| formula | symmetry | case | method | result |
|---|---|---|---|---|
| orthorhombic SnCu2Pd6Sr4Sb7 | Imm2 | two widely spaced dopants | r2SCAN | near-Fermi-level density of states (DOS, window half-width ≈ 0.4 eV) 0.389 states/eV per atom |
| tetragonal Ga4NAs2Sb | I-42m | - | r2SCAN+D3(BJ)-ATM | harmonic mean of the directional hole effective masses 0.168 m_e |
| tetragonal Cu2RhMg | P4/mmm | neutral Cu-site vacancy, 32-atom cell, μi = μi(pure element) | PET-OMAD-S (machine-learned potential) | E_f 1.31 eV |
| Heusler ScPd2In | Fm-3m | (110) surface, 4.6 Å film | PET-OMAD-S (machine-learned potential) | specific surface energy 1.18 J/m^2 |